According to SevenNet-0 (machine-learned potential), TiFe2Zn in P4/mmm (remark: doubtful: it relaxed to a cell whose proportions differ from the given one's by over 8%) has a lowest zone-center optical phonon frequency (negative if imaginary) of 170.4 1/cm.

At the SevenNet-l3i5 (machine-learned potential) level, Rh2CuAl3 in P4/mmm shows a lowest zone-center optical phonon frequency (negative if imaginary) of 89.31 1/cm.

At the PET-MAD-S 1.6 (machine-learned potential) level, CuSbTe2 in Cmmm shows a lowest zone-center optical phonon frequency (negative if imaginary) of -42.25 1/cm.

According to MACE-MPA-0+D3(BJ) (machine-learned potential), SnClF3 in Cmcm (at 4 GPa) has a lowest zone-center optical phonon frequency (negative if imaginary) of 25.01 1/cm.

According to r²SCAN, La2AsTe in P6_3/mmc has a lowest zone-center optical phonon frequency (negative if imaginary) of 51.54 1/cm.

At the SOGGA level, Zr2CdAl in P4/mmm shows a lowest zone-center optical phonon frequency (negative if imaginary) of 101.0 1/cm.

At the MACE-MPA-0 (machine-learned potential) level, MgMnF6 in P312 shows a lowest zone-center optical phonon frequency (negative if imaginary) of 137.6 1/cm.

At the HSE level, Nb4Pt3Rh in Pmmm shows a lowest zone-center optical phonon frequency (negative if imaginary) of 97.15 1/cm.